First-principles data

[r2SCAN+rVV10] clean TiN(100), reaction [C2H5S2]* + Ru(tmm)(CO)3 → [C2H5S2]Ru(tmm)(CO)2* + CO (Ru(tmm)(CO)3 = tricarbonyl(trimethylenemethane)ruthenium) at a full inhibitor layer of 1,2-ethanedithiol (bound by ethanedithiol → C2H5S2* + ½ H2; 3.4 per nm²), 1.78 nm² supercell (remark: an unconfirmed saddle; its electronic state is in doubt; the reference layer relaxed to a lower form): length of the reacting Ru–S bond in the transition-state structure = 3.71 angstrom, length of the reacting Ru–C bond in the transition-state structure = 2.95 angstrom
[r2SCAN+rVV10] Si(100)-(2×1), with one NH2 and one H on each dimer, and every NH2 on the same side of the row, reaction [C4H9S]* + Ru(tmm)(CO)3 → [C4H9S]Ru(tmm)(CO)2* + CO (Ru(tmm)(CO)3 = tricarbonyl(trimethylenemethane)ruthenium) at a full inhibitor layer of butanethiol (bound by BuSH + NH2* → C4H9S* + NH3; 3.4 per nm²), 1.18 nm² cell (remark: a spectator ligand has slipped on or left its metal; an unconfirmed saddle): length of the reacting Ru–S bond in the transition-state structure = 2.49 angstrom, length of the reacting Ru–C bond in the transition-state structure = 2.77 angstrom